Calculated properties

compound & space group & theory & result \\
\hline
LuNbO$_6$Yb$_2$ & R3, #146 & r²SCAN & mean atomic volume 13 Å3/atom \\
Be$_4$O$_5$Pb & P$\bar{4}$2$_1$m, #113 & r2SCAN+rVV10 & crystal density 5.68 g/cm³; formation energy with respect to competing phases 110 meV/atom; atomisation energy per atom 5.85 eV/atom \\